DFT results

1. MnFeNi<sub>2</sub> [#160]: optPBE-vdW (remark: doubtful) density of states within about 0.2 eV of the Fermi energy 1.374 states/eV per atom, average v<sub>F</sub> 2.645 10⁵ m/s, DOS spin polarization near E<sub>F</sub> -4.26 %, largest local magnetic moment (spin contribution) 1.068 μ_B